Simulation summary

* Ti_Si substitution in amorphous HfO2 and amorphous SiO2 stacked between TiN(001) electrodes with 1.7 more O atoms per nm², 2.8 Å from the electrode's outer plane at interface 2 (with the amorphous SiO2), at a site bonded to 4 O, 8.6×10¹³ per cm²: PBEsol (remark: one site in one model) number of Bader electrons that the electrode gains from the defect 0.02, Bader charge of the Ti atom 2.15 e
* Ni impurity at the Σ5 (210)[001] symmetric tilt grain boundary in face-centered cubic Al, one segregated atom for every 0.89 nm² of boundary: r2SCAN (remark: only its sign was checked against measurements; may depend on the cell's size) Rice-Wang change in the work of separation per solute atom (negative if embrittling) (solute at its most stable site on either fracture surface) 0.91 eV, change in the work of separation per area (solute at its most stable site on either fracture surface) 0.16 J/m²
* indium oxide in Ia-3, bixbyite structure, shear on (011) along [1-11], other stress components relaxed: r2SCAN (remark: this method missed its lab check; earlier instabilities weren't tested) ideal shear strength (first peak of the true stress) 12.6 GPa
* gas-phase reaction Ta(NH2)I4 + NH3 → Ta(NH2)2I3 + HI: transition-state theory with Eckart tunneling on ωB97M-V//ωB97X-D3(BJ) (remark: this method missed its lab check on rates) log10 of the rate constant in cm³ molecule⁻¹ s⁻¹ (100 °C, high-pressure limit) -16.6, log10 of the rate constant in cm³ molecule⁻¹ s⁻¹ (200 °C, high-pressure limit) -15.9, log10 of the rate constant in cm³ molecule⁻¹ s⁻¹ (300 °C, high-pressure limit) -15.4, log10 of the rate constant in cm³ molecule⁻¹ s⁻¹ (400 °C, high-pressure limit) -15.1